First-principles data

Formula & System & Theory & Remark & Result \\
\hline
SiH2F2 adsorbed on Si-terminated TaSi2(10-12) & - & rev-vdW-DF2 & - & zero-point energy change on adsorption (ΔZPE) -0.02 eV; net adsorbate charge (Bader partitioning of the electron density) -0.68 e; adsorption-induced work function change at a coverage of one adsorbate per 1.53 nm² 0.22 eV; highest harmonic vibrational frequency of the adsorbate 1512 cm^-1 \\
cyclo[C(CH3)CH2CH2CH2CH] adsorbed on Ru(0001) & - & rev-vdW-DF2 & - & zero-point energy change on adsorption (ΔZPE) -0.08 eV; net adsorbate charge (Bader partitioning of the electron density) -0.24 e; adsorption-induced work function change at a coverage of one adsorbate per 1.02 nm² -1.17 eV; highest harmonic vibrational frequency of the adsorbate 2993 cm^-1 \\
Al(N(CH3)2)I2 adsorbed on Al-terminated γ-TiAl(110) & - & rev-vdW-DF2 & some starts fell apart, so it may be short-lived & zero-point energy change on adsorption (ΔZPE) 0.03 eV; net adsorbate charge (Bader partitioning of the electron density) -1.12 e; adsorption-induced work function change at a coverage of one adsorbate per 1.37 nm² 0.17 eV; highest harmonic vibrational frequency of the adsorbate 3005 cm^-1 \\
CH2CHOH adsorbed on the Mo (110) facet & - & rev-vdW-DF2 & - & zero-point energy change on adsorption (ΔZPE) -0.03 eV; net adsorbate charge (Bader partitioning of the electron density) -0.75 e; adsorption-induced work function change at a coverage of one adsorbate per 1.12 nm² -0.52 eV; highest harmonic vibrational frequency of the adsorbate 3529 cm^-1 \\
C2H6(ads) on CoSi(100) with Co/Si termination & - & rev-vdW-DF2 & - & zero-point energy change on adsorption (ΔZPE) 0 eV; net adsorbate charge (Bader partitioning of the electron density) 0.00 e; adsorption-induced work function change at a coverage of one adsorbate per 1.17 nm² -0.32 eV; highest harmonic vibrational frequency of the adsorbate 3028 cm^-1 \\
CH3C(O)CHCCH2 adsorbed on Si-terminated NiSi2(111) & - & rev-vdW-DF2 & - & zero-point energy change on adsorption (ΔZPE) 0.07 eV; net adsorbate charge (Bader partitioning of the electron density) -2.10 e; adsorption-induced work function change at a coverage of one adsorbate per 1.15 nm² -0.40 eV; highest harmonic vibrational frequency of the adsorbate 3040 cm^-1 \\
CH3C(CH2)OH adsorbed on Ir(111) & - & rev-vdW-DF2 & - & zero-point energy change on adsorption (ΔZPE) 0.03 eV; net adsorbate charge (Bader partitioning of the electron density) -0.11 e; adsorption-induced work function change at a coverage of one adsorbate per 1.03 nm² -0.79 eV; highest harmonic vibrational frequency of the adsorbate 3431 cm^-1 \\
Al(CH3)2F(ads) on RuAl(100) with Al termination & - & rev-vdW-DF2 & - & zero-point energy change on adsorption (ΔZPE) 0.03 eV; net adsorbate charge (Bader partitioning of the electron density) -0.38 e; adsorption-induced work function change at a coverage of one adsorbate per 1.07 nm² 0.18 eV; highest harmonic vibrational frequency of the adsorbate 2992 cm^-1 \\
SiClI3 adsorbed on Si-terminated IrSi(011) (axes b < a < c) & - & rev-vdW-DF2 & some starts fell apart, so it may be short-lived & zero-point energy change on adsorption (ΔZPE) 0.01 eV; net adsorbate charge (Bader partitioning of the electron density) 0.07 e; adsorption-induced work function change at a coverage of one adsorbate per 1.57 nm² -0.32 eV; highest harmonic vibrational frequency of the adsorbate 522 cm^-1 \\
WO2F2 surface species on an WSi2(112) slab (tetragonal, Si-terminated) & - & rev-vdW-DF2 & - & zero-point energy change on adsorption (ΔZPE) 0.03 eV; net adsorbate charge (Bader partitioning of the electron density) -1.86 e; adsorption-induced work function change at a coverage of one adsorbate per 1.24 nm² 0.51 eV; highest harmonic vibrational frequency of the adsorbate 651 cm^-1 \\
Al(Me-amd)I2 adsorbed on Al/Ir-terminated IrAl(110) & Me-amd: N,N'-dimethylacetamidinate & rev-vdW-DF2 & an adsorbate has partly split; some starts fell apart, so it may be short-lived & zero-point energy change on adsorption (ΔZPE) 0.04 eV; net adsorbate charge (Bader partitioning of the electron density) 0.11 e; adsorption-induced work function change at a coverage of one adsorbate per 1.02 nm² -0.95 eV; highest harmonic vibrational frequency of the adsorbate 3046 cm^-1 \\
CH3C(CH2)NH2 adsorbed on the Rh (111) facet & - & rev-vdW-DF2 & - & zero-point energy change on adsorption (ΔZPE) 0.05 eV; net adsorbate charge (Bader partitioning of the electron density) 0.09 e; adsorption-induced work function change at a coverage of one adsorbate per 1.01 nm² -1.29 eV; highest harmonic vibrational frequency of the adsorbate 3414 cm^-1 \\
Al(N(CH3)2)F2 adsorbed on Al/Rh-terminated RhAl(110) & - & rev-vdW-DF2 & - & zero-point energy change on adsorption (ΔZPE) 0.02 eV; net adsorbate charge (Bader partitioning of the electron density) -0.32 e; adsorption-induced work function change at a coverage of one adsorbate per 1.01 nm² 0.02 eV; highest harmonic vibrational frequency of the adsorbate 2983 cm^-1 \\
Al(N(CH3)2)Br2 adsorbed on Al/Sc-terminated Al3Sc(111) & - & rev-vdW-DF2 & - & zero-point energy change on adsorption (ΔZPE) 0.02 eV; net adsorbate charge (Bader partitioning of the electron density) -0.97 e; adsorption-induced work function change at a coverage of one adsorbate per 1.16 nm² 0.05 eV; highest harmonic vibrational frequency of the adsorbate 3018 cm^-1 \\
PH3(ads) on NiSi(111) with Ni/Si termination & - & rev-vdW-DF2 & - & zero-point energy change on adsorption (ΔZPE) 0.1 eV; net adsorbate charge (Bader partitioning of the electron density) 0.15 e; adsorption-induced work function change at a coverage of one adsorbate per 1.16 nm² -0.60 eV; highest harmonic vibrational frequency of the adsorbate 2326 cm^-1 \\
CH3NH2 adsorbed on Si-terminated HfSi(210) (axes b < c < a) & - & rev-vdW-DF2 & - & zero-point energy change on adsorption (ΔZPE) 0.08 eV; net adsorbate charge (Bader partitioning of the electron density) 0.02 e; adsorption-induced work function change at a coverage of one adsorbate per 1.07 nm² -0.82 eV; highest harmonic vibrational frequency of the adsorbate 3409 cm^-1 \\